DyRuAsO [P4/nmm] by DFT-r2SCAN => ħω_p (intraband, unscreened) 2.83 eV, minimum unscreened plasma energy over polarizations 0.42 eV, lowest plasmon energy 17.00 eV, solar absorptance at zero transmittance 60 %, luminous transmittance of a 10 nm thick film 25 %, spectral width of the hyperbolic regime 0.35 eV
In6SnBi [P4/mmm] by DFT-r2SCAN => ħω_p (intraband, unscreened) 7.92 eV, minimum unscreened plasma energy over polarizations 7.24 eV, lowest plasmon energy 11.35 eV, negative of the ratio of the real to the imaginary part of the permittivity at 633 nm 1.5, solar absorptance at zero transmittance 15 %, luminous transmittance of a 10 nm thick film 13 %
manganese nickel gold nitride (MnNi2AuN) [P4/mmm] by DFT-r2SCAN => ħω_p (intraband, unscreened) 2.92 eV, solar absorptance at zero transmittance 49 %, luminous transmittance of a 10 nm thick film 26 %, average imaginary part of the interband relative permittivity (800–2500 nm) 28
Y2Sb2O [C2/m] by r2SCAN+rVV10 => ħω_p (intraband, unscreened) 1.98 eV, minimum unscreened plasma energy over polarizations 0.78 eV, lowest plasmon energy 14.73 eV, solar absorptance at zero transmittance 62 %, luminous transmittance of a 10 nm thick film 38 %, spectral width of the hyperbolic regime 0.26 eV